Calculated properties

Q: What does rev-vdW-DF2//r²SCAN+rVV10 give for the reaction H2O(g) → O(surface) + H2(g) on O-covered Rh(100) at a coverage of 10.5 O atoms/nm², starting from the clean surface (1.15 nm² surface cell) (remark: r2SCAN+rVV10 missed its lab check; a rebuilt layer, which a real surface needn't reach)?
A: The avg. reaction energy, zero to current coverage is 0.60 eV.

Q: What does optB88-vdW//rev-vdW-DF2 give for SiH3Cl adsorbed on Si-terminated ZrSi2(021) (axes c < a < b) (remark: the same calculation in rev-vdW-DF2 missed its lab check)?
A: The surface binding energy of the adsorbate, E$_{b}$ (negative if bound) is -0.52 eV and the formation energy relative to SiH$_{4}$(g), HCl(g) and H$_{2}$(g) is -1.30 eV.

Task: estimate the transition-state theory on rev-vdW-DF2//r²SCAN+rVV10 result for the reaction CoCp(CO)2 → CoCp(CO)2* (between the inhibitors; CoCp(CO)2 = dicarbonyl(cyclopentadienyl)cobalt) at a full inhibitor layer of (dimethylamino)trimethylsilane (bound by SiMe3(NMe2) → SiC5H14N* + ½ H2; 1.9 per nm²) on clean Ru(0001) surface (at a gas pressure of 10 Pa, in a 1.57 nm² simulation cell) (remark: not checked against measurements; from a constrained structure, not a true saddle; its electronic state is in doubt; other bonds change too; the inhibitors move aside, over an unknown barrier; the top may be a constrained point on the way into the layer; with estimated vibrations).
Answer: log10 of the net rate per site in s⁻¹ at 150 °C, ignoring competing reactions -9.9, log10 of the net rate per site in s⁻¹ at 250 °C, ignoring competing reactions -8.3 and log10 of the net rate per site in s⁻¹ at 350 °C, ignoring competing reactions -7.1

Task: estimate the RPBE//r²SCAN+rVV10 result for the reaction Hacac → acac* + H* (by O-H scission; Hacac = acetylacetone (enol)) on bare Cu(111) (0.88 nm² cell) (remark: r2SCAN+rVV10 missed its lab check on barriers).
Answer: ΔE‡ (from the adsorbed state) 1.19 eV and TS energy relative to separated reactants 1.79 eV

Q: What does DFT-PBEsol give for the band of the symmetric Si-H stretch of SiH3 bonded to Si (one mode per cell) at the reacting site before the step Si2H5* → SiH* + SiH4(g) (at two bonded surface atoms (Si-Si2H5 and Si-H)) on otherwise hydrogen-terminated Si(110) surface (cell area 1.3 nm²)?
A: The average interatomic distance in the bonds that stretch is 1.500 Å.

Task: estimate the collision-limit rate theory on ωB97M-V//ωB97X-D3(BJ) result for the gas-phase insertion reaction of SiCl$_{2}$ with Al(CH$_{3}$)$_{2}$Cl giving Al(SiCl$_{3}$)(CH$_{3}$)$_{2}$ (remark: this method missed its lab check on rates; no saddle was found, and the real rate may be far lower; may be far slower at low pressure).
Answer: log10 of the upper-bound bimolecular rate constant in cm³/(molecule·s) at 100 °C (high-pressure limit) -9.5, log10 of the upper-bound bimolecular rate constant in cm³/(molecule·s) at 200 °C (high-pressure limit) -9.5, log10 of the upper-bound bimolecular rate constant in cm³/(molecule·s) at 300 °C (high-pressure limit) -9.7 and log10 of the upper-bound bimolecular rate constant in cm³/(molecule·s) at 400 °C (high-pressure limit) -10.2

Task: estimate the HSE06-D3(BJ)//r²SCAN+rVV10 result for the reaction CH3* + H* → CH4(g) (recombinative desorption) at two neighbouring rebonded atoms at a step's foot (Ge-CH3 and Ge-H) on otherwise H-passivated Si(001)-2×1 surface with rebonded SB steps (4.73 nm² surface cell) (remark: r2SCAN+rVV10 missed its lab check on barriers; a state with two lone dangling bonds may have a lower, spin-polarized form).
Answer: forward reaction barrier, E$_{a}$,fwd 2.52 eV and activation energy of the reverse reaction starting from the adsorbed products 1.31 eV

Task: estimate the r²SCAN+rVV10 result for the reaction Si-N + H2O → Si-OH + H-N of one molecule with one Si-N bond in Si$_{44}$N$_{62}$H$_{26}$ model of a-SiN:H with 20% hydrogen content (at one 1.79 Å bond picked for a low transition state and for a low product, with the attacked Si bonded to 1 H and 3 N, and the leaving N to 1 H and 2 Si at angles of 109° and 136° to the bond) (remark: this method missed its lab check on reaction energies; the glass is a bond-switching model; includes a lasting rearrangement of the glass).
Answer: G(products) − G(reactants) at 25 °C with each gas at 1 bar -0.97 eV, G(products) − G(reactants) at 400 °C with each gas at 1 bar -0.36 eV and G(products) − G(reactants) at 900 °C with each gas at 1 bar 0.42 eV

Task: estimate the ωB97M-V//ωB97X-D3(BJ) result for the gas-phase dissociation SiHClI⁻ → SiHI⁻ + Cl (remark: not checked against measurements).
Answer: dissociation energy D_0 4.51 eV

Task: estimate the DFT-r2SCAN result for an In atom (bonded to 5 O; 3.70 Å from the defect) at an O vacancy holding two H (charge 0; as two H on metals; the missing O was bonded to 3 Zn; nearest metals Zn at 1.6 Å, Zn at 2.1 Å, Zn at 2.3 Å, Zn at 3.1 Å and In at 3.7 Å) in InGaZnO$_{4}$ quenched into the amorphous state at 270 K ps⁻¹ (remark: such values missed their lab check, which had only other elements; a learned potential made the glass).
Answer: nuclear quadrupole interaction constant C_Q(¹¹⁵In) -153 MHz and electric field gradient asymmetry parameter 0.63

Task: estimate the HSE06 (relaxed in HSE06) result for a substitutional nitrogen impurity (N_O) in amorphous Ga$_{2}$O$_{3}$ (O site originally coordinated by three Ga atoms at 1.81, 1.87 and 1.92 Å) (remark: a learned potential made the glass; not checked against measurements, and a related check on crystals missed; one site in one model).
Answer: (+/0) thermodynamic transition level below the conduction band edge 1.70 eV, (0/−) thermodynamic transition level below the conduction band edge 1.76 eV, (+/−) thermodynamic transition level above the valence band edge 1.88 eV, (+/0) thermodynamic transition level above the valence band edge 1.91 eV and (0/−) thermodynamic transition level above the valence band edge 1.85 eV

Task: estimate the LDA on PBEsol geometries result for a random distribution of silicon vacancies in CoSi (P2$_{1}$3) (defect site fraction 3.1/100 overall, 6% on Si sites, spin-polarized with FM initial guess).
Answer: average magnitude of the atomic magnetic moments 0.01 μ_B and max. abs. site magnetic moment 0.51 μ_B

Task: estimate the r²SCAN+rVV10 result for N$_{2}$O on the bare cobalt (0001) surface (coverage 1.19 per nm², reacted: split into N2 (on Co) and O (on Co), 1 N-O bond opened) (remark: this method missed its lab check; other products may be lower).
Answer: energy of reactive adsorption from the gas phase, negative for exothermic adsorption -3.82 eV

Task: estimate the DFT-HSE06 result for the O–O complex (O$_{\mathrm{i}}$–O$_{\mathrm{i}}$) in α-Al$_{2}$O$_{3}$ (R-3c) (charge -1, spin 1/2, about C1 symmetry, nucleus: Al with 7 O at 1.89 to 2.17 Å, 1.91 Å from the atom with the most spin) (remark: this charge is never the stable one; the isotropic part lacks core polarization).
Answer: smallest-magnitude principal component of A(²⁷Al) -38.7 MHz, aluminum-27 A-tensor principal value ranked second by magnitude -40.6 MHz and largest-magnitude principal component of A(²⁷Al) -42.2 MHz

Task: estimate the harmonic transition-state theory on r²SCAN+rVV10//rev-vdW-DF2 result for the reaction Al(CH3CH(CH2)CH3)2(acac)* → Al(CH3CH(CH2)CH3)(acac)* + CH3CH(CH2)CH3* on Al-terminated θ-CuAl2(001) (acac: acetylacetonate) (remark: the same calculation in rev-vdW-DF2 missed its lab check on barriers; the saddle has no imaginary mode on a rigid slab).
Answer: lg(k$_{fwd}$/s⁻¹) at 200 °C 8.4, lg(k$_{fwd}$/s⁻¹) at 300 °C 9.2, lg(k$_{fwd}$/s⁻¹) at 400 °C 9.8, log10 of the backward rate constant in site⁻¹ s⁻¹ at 300 °C and unit coverages 4.7 and log10 of the probability of reaction per surface impingement from the gas at 300 °C 0.0

Q: What does r²SCAN-D4//ωB97X-D3(BJ) give for the reactant complex of the gas-phase reaction Si(CH3)2(N(CH3)2)2 + SiF(OH)(OSiH3)2 → Si(CH3)2(N(CH3)2)(OSiF(OSiH3)2) + HN(CH3)2 (singlet; second reactant: a molecular model of a silanol beside a fluoride; surface modeled: silica) (remark: not checked against measurements)?
A: The relative enthalpy at 298 K (vs. separated reactants) is -54.2 kJ/mol.

Task: estimate the ωB97X-D3(BJ) result for gaseous SnFI⁻ (doublet, anion of: fluoroiodotin).
Answer: Sn Hirshfeld charge -0.15 e, F Hirshfeld charge -0.41 e, I Hirshfeld charge -0.44 e, Hirshfeld spin population on the Sn atom 0.89, Hirshfeld spin population on the F atom 0.04 and Hirshfeld spin population on the I atom 0.07

Q: What does r²SCAN with HSE06 band edges give for W on Zr's site in ZrO2 (P42/nmc) (remark: spin-orbit coupling matters here, and is left out; less sure for a partly filled d or f shell; the host's gap may be too narrow)?
A: The (2+/+) thermodynamic transition level above the valence band edge is 3.42 eV, the (2+/+) thermodynamic transition level below the conduction band edge is 2.28 eV, the (+/0) thermodynamic transition level above the valence band edge is 3.81 eV, the (+/0) thermodynamic transition level below the conduction band edge is 1.90 eV, the (0/4−) thermodynamic transition level above the valence band edge is 4.99 eV and the (0/4−) thermodynamic transition level below the conduction band edge is 0.72 eV.

Task: estimate the non-spin-polarized r²SCAN+rVV10//rev-vdW-DF2 result for the decomposition of surface-bound CHCO to surface-bound CHC and oxygen adatom on W(110) (remark: the same calculation in rev-vdW-DF2 missed its lab check; these minima needn't be the lowest).
Answer: forward E$_{b}$ with the local minimum just ahead of the TS on the path as initial state 0.025 eV and intrinsic reverse barrier from the local minimum adjoining the transition state on the product side 2.908 eV

Task: estimate the DFT-r2SCAN result for the K interstitial (K$_{\mathrm{i}}$) in diamond (C) (lowest-energy state along the hop path) (remark: this method missed its lab check).
Answer: defect relaxation volume in charge state +1 at E$_{F}$ = E$_{VBM}$ 18.7 Å^3 and relaxation volume of the defect with charge +1, electron chemical potential at the CBM 19.5 Å^3

Q: What does scalar-relativistic PBE0 give for an isolated neutral Zr–Tl atom pair (lowest electronic state found, classical scattering, repulsive part of the potential, vs. center-of-mass energy) (remark: not checked against measurements)?
A: The transport cross section at 100 eV is 5.61 Å², the transport cross section at 300 eV is 3.56 Å², the transport cross section at 1000 eV is 2.05 Å² and the transport cross section at 3000 eV is 1.13 Å².

Task: estimate the DLPNO-CCSD(T)/CBS//B3LYP-D4 plus ωB97M-V/SMD solvation result for the H$_{2}$O$_{2}$ + Si(OH)$_{2}$(GeH$_{3}$)$_{2}$ reaction yielding H$_{2}$O + Si(OH)$_{2}$(GeH$_{3}$)(OGeH$_{3}$) in water (pure water as a continuum only, non-dissociated solutes at 1 mol/L) (remark: checked against only a few measurements).
Answer: Gibbs free energy of reaction at 25 °C -476.9 kJ/mol

Task: estimate the DFT-HSE06 result for the O vacancy (V$_{\mathrm{O}}$) in HfZrO$_{4}$ (Pc) (polar orthorhombic phase, Hf and Zr in alternate (001) planes, charge -1, spin 1/2, on the O site with 2 Hf and 2 Zr at a mean 2.19 Å, about C1 symmetry, nucleus: Zr with 6 O at 2.10 to 2.42 Å, with the most spin) (remark: not checked against measurements; the sign means little, as η is near 1).
Answer: ⁹¹Zr nuclear quadrupole coupling constant (NQCC) -17.0 MHz and asymmetry parameter η 0.91

Task: estimate the PBE0-D3(BJ)//ωB97X-D3(BJ) result for the gas-phase dissociative ionization e⁻ + GeHMe2 → GeMe2⁺ + H + 2 e⁻ (remark: not checked against measurements).
Answer: thermodynamic energy threshold E$_{thr}$ at 0 K 10.04 eV

Task: estimate the HSE06-D3(BJ)//r²SCAN+rVV10 result for the reaction C5HF6O2* + H* → Hhfac at a full inhibitor layer of hexafluoroacetylacetone (enol) (bound by Hhfac + OH* → C5HO2F6* + H2O; 2.5 per nm²) on a-HfO$_{2}$ with a surface OH coverage of 6.7 per nm² (1.19 nm² supercell) (remark: r2SCAN+rVV10 missed its lab check on layers' densities and losses; one patch of a glass that a learned potential made).
Answer: activation energy (E$_{act}$) 1.72 eV, reaction energy with products adsorbed 1.70 eV, overall reaction energy to the desorbed, non-interacting products 2.05 eV and product desorption energy 0.35 eV

Q: What does DFT-r2SCAN give for a Zn atom (neighbours O at 1.89, 1.92, 2.10, 2.23 and 2.31 Å; nearest metal Ga at 2.78 Å; 6.88 Å from the defect) at an O vacancy holding one H (charge 0; as H on metal; the missing O was bonded to 2 Ga and 1 Zn; nearest metals Zn at 1.6 Å, Ga at 1.8 Å, Zn at 3.0 Å, Ga at 3.0 Å and Zn at 3.4 Å) in amorphous gallium zinc oxide with an atomic Ga:Zn ratio of 1:2 (remark: not checked against measurements; a learned potential made the glass; the isotropic part lacks core polarization; this form is never the stable one in HSE06)?
A: The A$_{iso}$(⁶⁷Zn) is -6.8 MHz, the smallest-magnitude principal value of the ⁶⁷Zn hyperfine tensor is -6.5 MHz, the ⁶⁷Zn hyperfine principal value (intermediate in magnitude) is -6.8 MHz and the principal value of A(⁶⁷Zn) with the largest magnitude is -7.1 MHz.

Q: What does scalar-relativistic LDA give for an isolated pair of neutral Zn and Ga atoms (lowest electronic state found, head-on collision, by centre-of-mass energy) (remark: not checked against measurements)?
A: The closest-approach distance at 1000 eV is 0.561 Å and the closest-approach distance at 3000 eV is 0.3923 Å.

Task: estimate the rev-vdW-DF2 result for the band of the O-H stretch of OH bonded to Hf (the highest in wavenumber of 3 such; one mode per cell) at the reacting site before the step Hf-O-H* + SiCl4 → Hf-O-SiCl3* + HCl (earlier: HfCl4 binds at O-H and loses Cl as HCl, then H2O replaces the grafted group's Cl with OH, releasing HCl (three times)) on α-cristobalite SiO2(101) with 4.9 single silanols per nm² (1.6 nm² cell).
Answer: average interatomic distance in the bonds that stretch 0.964 Å

Task: estimate the LAK on r²SCAN geometries result for an O atom (bonded to 3 Ga; 2.76 Å from the defect) at interstitial H (charge -1; as H on metal; nearest metals In at 1.7 Å, Ga at 2.5 Å, Ga at 2.6 Å, Ga at 3.3 Å and Ga at 3.3 Å) in amorphous In-Ga-Zn-O (In:Ga:Zn = 2:2:1) (remark: such values missed their lab check; a learned potential made the glass; the structure isn't a minimum in HSE06; usually not the lowest form at this charge).
Answer: C_Q(¹⁷O) 5.08 MHz

Q: What does DFT-r2SCAN give for an O atom (bonded to 1 In and 2 Ga; to 2 In and 2 Ga without the defect; 3.51 Å from the defect) at an O vacancy holding one H (charge +1; as H on metal; the missing O was bonded to 3 In and 1 Ga; nearest metals Ga at 1.8 Å, In at 2.3 Å, In at 2.4 Å, Ga at 3.2 Å and In at 3.3 Å) in amorphous indium gallium oxide with an atomic In:Ga ratio of 1:1 (remark: not checked against measurements; a learned potential made the glass; without the cell's charged background, about 0.2 eV higher per unit of positive charge; with the core hole its sign may differ)?
A: The initial-state contribution to the O 1s binding energy shift from the average over O atoms in the defect-free film is -0.28 eV and the initial-state O 1s core-level binding energy shift relative to the same atom in the defect-free structure is -0.07 eV.

Task: estimate the ωB97X-D3(BJ) result for gaseous Ir(Me-amd)2⁺ (singlet, cation of: bis(N,N'-dimethylacetamidinato)iridium) (remark: a ground state's spin is unsure).
Answer: shortest central atom–ligand distance d(Ir–N) 1.915 Å, maximum Ir–N distance (central atom to ligand) 2.049 Å, narrowest N–Ir–N angle 65 ° and largest nitrogen–iridium–nitrogen bond angle 180 °

Q: What does vdW-DF2 give for HI on a distorted clean cubic TaN(100) surface (coverage 0.65 per nm², reacted: split into I (on Ta) and H (on Ta), 1 I-H bond opened) (remark: the same calculation in r2SCAN+rVV10 missed its lab check; the thin slab distorts; the surface is metastable, as it has a lower form; other products may be lower)?
A: The energy of reactive adsorption from the gas phase, negative for exothermic adsorption is -2.54 eV.